| Crystal | Symmetry | Method | K0 [GPa] | observed |
|---|---|---|---|---|
| AuCuAl2 | P3m1, No. 156 | PET-MAD-S 1.6 (machine-learned potential) | 104 | - |
| KTaSe3 | Pm-3m, No. 221 | PET-MAD-S 1.6 (machine-learned potential) | 72 | - |
| HfVNbN3 | I4mm, No. 107 | DFT-PBEsol | 294 | - |
| BN | P-6m2, No. 187 | rev-vdW-DF2 | 138 | BN (zinc blende, F-43m): bulk modulus = 400 GPa (300 K, adiabatic, derived from elastic constants) |